ZrY3K3S8 (R-3m) by r²SCAN+rVV10 -> mean net atomic charge of K from Bader analysis 0.82 e, mean net atomic charge of Y from Bader analysis 2.03 e, mean net atomic charge of Zr from Bader analysis 2.24 e, mean net atomic charge of S from Bader analysis -1.35 e
Mg3FePt4 (P4/mmm) by r2SCAN -> mean net atomic charge of Mg from Bader analysis 1.62 e, mean net atomic charge of Fe from Bader analysis 0.91 e, mean net atomic charge of Pt from Bader analysis -1.44 e
Sc2Ir2Zn (Immm) by r2SCAN -> mean net atomic charge of Sc from Bader analysis 1.63 e, mean net atomic charge of Ir from Bader analysis -1.70 e, mean net atomic charge of Zn from Bader analysis 0.13 e
Nb3Mn8In (Cm) by r2SCAN -> mean net atomic charge of Nb from Bader analysis 0.62 e, mean net atomic charge of Mn from Bader analysis -0.22 e, mean net atomic charge of In from Bader analysis -0.09 e